formula  system  method  remark  thermochemical threshold at 0 K [eV]
dissociative electron attachment to gas-phase PtCl2(CO) yielding Cl⁻ and PtCl(CO)  -  CCSD(T)//ωB97X-D3(BJ)  not checked against measurements  -0.98
dissociative electron attachment to gas-phase IrCl4 yielding IrCl3⁻ + Cl  -  CCSD(T)//ωB97X-D3(BJ)  not checked against measurements; a ground state's spin is unsure  -1.29
the gas-phase dissociative electron attachment e⁻ + CF3CH=CHF → CF3CHCH + F⁻  parent molecule: (E)-1,3,3,3-tetrafluoropropene  PBE0-D3(BJ)//ωB97X-D3(BJ)  not checked against measurements  2.05
Se⁻ formation from gaseous Se(NH2) by electron attachment with loss of neutral NH2  -  ωB97M-V//ωB97X-D3(BJ)  not checked against measurements  0.76
dissociative electron attachment to gas-phase SiBr4 yielding Br⁻ and SiBr3  -  r²SCAN-D4//ωB97X-D3(BJ)  not checked against measurements  0.32
gas-phase dissociative ionization e⁻ + BH2(NMe2) → BH(NMe2)⁺ + H + 2 e⁻  -  B2GP-PLYP-D3(BJ)//ωB97X-D3(BJ)  not checked against measurements  10.76
electron-induced cleavage of a free NiI(NH2) molecule into neutral NiI, the NH2⁺ fragment ion and 2 outgoing electrons  -  CCSD(T)//ωB97X-D3(BJ)  not checked against measurements  14.07
gas-phase reaction e + CH2Cl2 → CH2Cl + Cl⁺ + 2e  -  ωB97M-V//ωB97X-D3(BJ)  -  16.35
gas-phase ion-pair dissociation e⁻ + NH3 → NH2⁺ + H⁻ + e⁻  -  r²SCAN-D4//ωB97X-D3(BJ)  not checked against measurements  14.76
gas-phase dissociative ionization e⁻ + ZnCl(OtBu) → ZnCl + OtBu⁺ (rearranged) + 2 e⁻  -  ωB97M-V//ωB97X-D3(BJ)  not checked against measurements  9.44
the gas-phase dissociative electron attachment e⁻ + ZnH(OtBu) → Zn(OtBu)⁻ + H  -  PBE0-D3(BJ)//ωB97X-D3(BJ)  not checked against measurements  1.69
the gas-phase dissociative electron attachment e⁻ + SiH3(hmds) → SiH3 + hmds⁻  hmds: bis(trimethylsilyl)amido  ωB97M-V//ωB97X-D3(BJ)  not checked against measurements  2.02
the gas-phase dissociative electron attachment e⁻ + CoO(OH)2 → CoO(OH) + OH⁻  -  r²SCAN-D4//ωB97X-D3(BJ)  not checked against measurements; the double hybrid and the other functionals disagree  1.21
reaction OsO2Cl2(g) + e⁻ → OsO2Cl⁺(g) + Cl(g) + 2e⁻  -  ωB97M-V//ωB97X-D3(BJ)  not checked against measurements  12.44
gas-phase dissociative electron attachment e⁻ + PH(NHMe)2 → PH(NHMe) + NHMe⁻  -  B2GP-PLYP-D3(BJ)//ωB97X-D3(BJ)  not checked against measurements  2.71
the gas-phase dissociative electron attachment e⁻ + BMe2(AsH3) → BMe(AsH3)⁻ + CH3  -  PBE0-D3(BJ)//ωB97X-D3(BJ)  not checked against measurements; the neutral has a lower form  3.50
electron-induced dipolar dissociation of gaseous V(SH)2 into V(SH)⁺ and SH⁻  -  CCSD(T)//ωB97X-D3(BJ)  not checked against measurements  8.31
gas-phase dissociative ionization e⁻ + SiMe2(NH2)2 → SiMe(NH2)2⁺ + CH3 + 2 e⁻  -  CCSD(T)//ωB97X-D3(BJ)  not checked against measurements  9.39
the gas-phase dissociative electron attachment e⁻ + Ga(SiCl3)Cl2 → GaCl2⁻ + SiCl3  -  B2GP-PLYP-D3(BJ)//ωB97X-D3(BJ)  not checked against measurements  -0.14
gas-phase dissociative ionization e⁻ + YCl2(SMe) → YCl(SMe) + Cl⁺ + 2 e⁻  -  B2GP-PLYP-D3(BJ)//ωB97X-D3(BJ)  not checked against measurements  18.19
gas-phase dissociative electron attachment e⁻ + MgCl(OtBu) → Mg(OtBu)⁻ + Cl  -  r²SCAN-D4//ωB97X-D3(BJ)  not checked against measurements  3.58
gas-phase reaction e + MoO2Cl → MoO2 + Cl⁺ + 2e  -  CCSD(T)//ωB97X-D3(BJ)  not checked against measurements; some of this molecule's thresholds have a large triples correction  17.50
electron-induced cleavage of a free GeF2(NH2) molecule into neutral GeF2, the NH2⁺ fragment ion and 2 outgoing electrons  -  PBE0-D3(BJ)//ωB97X-D3(BJ)  not checked against measurements  12.51
dissociative electron attachment to gas-phase FeH2(CO) yielding FeH(CO)⁻ + H  -  CCSD(T)//ωB97X-D3(BJ)  not checked against measurements; a large triples correction; a ground state's spin is unsure  0.80